Formula	Space group	System	Functional	Remark	Formation energy [eV]
La6GeAs3S2	P-1, no. 2	neutral S interstitial, 36 atoms per supercell, pure elements as reference	HSE06	doubtful: it includes the strain energy of another functional's geometry	-0.50
Sn2RhHf6	P-62m, no. 189	neutral Sn-site vacancy, 27 atoms per supercell, pure elements as reference	r2SCAN	-	3.49
BiK3As6Se12	P-3, no. 147	neutral Se-site vacancy (4-fold site), 44 atoms per supercell, pure elements as reference	SevenNet-l3i5 (machine-learned potential)	-	0.91
MoCrPt14	P4/mmm	neutral Pt vacancy (site 3 of 5), 32-atom cell, from the pure elements	r2SCAN	-	1.67
Au13Ag3	Amm2	neutral Ag vacancy (next to 2 Ag and 10 Au), 32-atom cell, Au-rich	SevenNet-0 (machine-learned potential)	-	0.33
Sn6InCuAu4	R3, no. 146	neutral Sn-site vacancy (site 1 of 2), 24 atoms per supercell, pure elements as reference	r2SCAN+SOC	doubtful: it includes the strain energy of another functional's geometry	0.14
AlPd4Mg3	I4/mmm, no. 139	neutral Pd-site vacancy, 32 atoms per supercell, pure elements as reference	BEEF-vdW	doubtful: it includes the strain energy of another functional's geometry	1.70
Sr4NaB3N6	Im-3m, no. 229	neutral B interstitial, 28 atoms per supercell, pure elements as reference	HSE06	doubtful: it includes the strain energy of another functional's geometry	3.51
Cu4Ga3AlO8	P2/m	neutral Ga vacancy (site 1 of 3), 32-atom cell, from the pure elements	PBEsol	-	6.72
Ag2Au3	P4/m, no. 83	neutral Au-site vacancy (next to 4 Ag and 8 Au), 30-atom supercell, Au-rich conditions	OFR2	doubtful: it includes the strain energy of another functional's geometry	0.83
Sn3Si5C2Ge6	P1, no. 1	neutral C-site vacancy (next to 4 Si), 32 atoms per supercell, pure elements as reference	HSE06	doubtful: it includes the strain energy of another functional's geometry	-0.02
CuIrMo6	Pm-3, no. 200	neutral Mo-on-Ir antisite defect, 32 atoms per supercell, pure elements as reference	PBEsol	-	0.92
AuPd14Zr	P4/mmm, no. 123	neutral Pd-site vacancy (site 3 of 5), 32 atoms per supercell, pure elements as reference	TM	doubtful: it includes the strain energy of another functional's geometry	2.01
TiHfMg2N4	P2/m, no. 10	neutral Ti-site vacancy, 32 atoms per supercell, pure elements as reference	PBEsol	doubtful	10.56
IrRu5W2	I4/mmm, no. 139	neutral Ru-site vacancy (next to 8 Ru and 4 W), 32 atoms per supercell, pure elements as reference	r2SCAN+SOC	doubtful: it includes the strain energy of another functional's geometry	2.90
W3MoS6Te2	P-6m2	neutral Mo-on-W antisite (next to 6 Te), 36-atom cell, from the pure elements	PET-OMat-S (machine-learned potential)	doubtful: it includes the strain energy of another functional's geometry	-0.63
Ru2LaGeP	I4mm, no. 107	neutral Ru-site vacancy, 25 atoms per supercell, pure elements as reference	rev-vdW-DF2	doubtful: it includes the strain energy of another functional's geometry	1.39
Mo3NbS3Se5	Cm, no. 8	neutral Se-site vacancy (site 5 of 5), 24 atoms per supercell, pure elements as reference	r2SCAN-L	doubtful: it includes the strain energy of another functional's geometry	2.79
Pt4Sr2Si3	C2, no. 5	neutral He at an interstitial site, 36 atoms per supercell, pure elements as reference	r2SCAN+SOC	doubtful: it includes the strain energy of another functional's geometry	1.15
ZnK2Cs2Sb2	R-3m, no. 166	neutral Sb-on-Zn antisite defect, 28 atoms per supercell, pure elements as reference	HSE06	doubtful: it includes the strain energy of another functional's geometry	0.55
Ga4IrFeY2	Amm2, no. 38	neutral Fe-on-Ga antisite defect (next to 1 Fe, 1 Ga and 2 Ir), 32 atoms per supercell, pure elements as reference	r2SCAN	not the ground state	1.23
GaCo3Mn2	P-3m1, no. 164	neutral Co-on-Ga antisite defect, 36 atoms per supercell, pure elements as reference	SOGGA	doubtful: it includes the strain energy of another functional's geometry	1.63
AlLa3O	Pm-3m, no. 221	neutral Al-site vacancy, 40 atoms per supercell, pure elements as reference	MACE-MPA-0 (machine-learned potential)	-	2.24
Zr5Ge3N	P63/mcm, no. 193	neutral Zr-on-Ge antisite defect, 36 atoms per supercell, pure elements as reference	PET-OMAD-S (machine-learned potential)	-	3.57